First-principles data

According to PET-OMat-S (machine-learned potential), an Ir-for-Co substitution in TiCoNi2 [P4/mmm, #123] (1 of 8 replaced) has a substitution energy of -0.63 eV. According to DFT-r2SCAN, neutral antisite Ag on the Pt sublattice (site 3 of 4) in V2Pt9Ag [P4/mmm, #123] (24-atom cell, μi = μi(pure element)) has an E_form of 1.09 eV. According to DFT-PBEsol, a neutral Pd-site vacancy (next to 3 Au, 2 Fe and 7 Pd) in FePd3Au [C2/c, #15] (30-atom cell, μi = μi(pure element)) has an E_form of 1.50 eV. According to vdW-DF-cx, a Ca2MgPd2(100) slab [Immm, #71] (slab thickness = 4.3 Å) (remark: doubtful: it includes the strain energy of another functional's geometry) has a γ_surf of 1.08 J/m2. At the DFT-PBEsol level, Ga substituting for Si in Ag2ZnSiS4 [Pmn21] (1 in 4) shows a substitution energy of 0.67 eV. According to PBEsol+D3, a neutral Cu-site vacancy in SrLaCuSe3 [P-1, #2] (36-atom cell, μi = μi(pure element)) (remark: doubtful: it includes the strain energy of another functional's geometry) has an E_form of 0.64 eV. At the PET-OMAD-S (machine-learned potential) level, La5RuTe4 [I4/m, #87] shows a lowest optical phonon frequency at Γ (imaginary shown as negative) of 43.60 cm^-1. According to r2SCAN+D3(BJ)-ATM, a thorium nitride chloride(100) slab [P4/nmm, #129] (slab thickness = 12.1 Å) has a γ_surf of 1.11 J/m2. According to DFT-PBEsol, KAuCl2 [C2/m, #12] has a calculated minimum direct band gap of 3.928 eV. At the r2SCAN+SOC level, a Ge-for-Al substitution (site 1 of 7) in MoAl4 [Cm, #8] (1 of 24 replaced) (remark: doubtful: it includes the strain energy of another functional's geometry) shows a substitution energy of 0.36 eV. At the r2SCAN+SOC level, a NbCu2Zn3(110) slab [P4/mmm, #123] (slab thickness = 4.0 Å) shows an average DOS within approximately ±0.2 eV of the Fermi level of 0.547 states/eV per atom. According to DFT-PBEsol, a chalcopyrite zinc tin nitride(110) slab (slab thickness = 6.7 Å) has a γ_surf of 1.59 J/m2.